Computed values

compound	symmetry	system	method	result
W₃MoSe₈	Pmm2, No. 25	Te_Se (site 2 of 4), 1 in 16	PBE+D3(BJ)	cell parameter a 3.289 Å; b-axis lattice constant 12.85 Å; lattice parameter c 5.698 Å; average bond length at the dopant site (3 nearest neighbors) 2.701 Å; relative change in volume per atom 1.508 %
SnSi₃	P3m1, No. 156	(112̄0)-oriented surface, 4.0 Å film, hydrogen-capped	PET-OMat-S (machine-learned potential)	surface energy referenced to the bulk and molecular H₂ 0.078 J m-2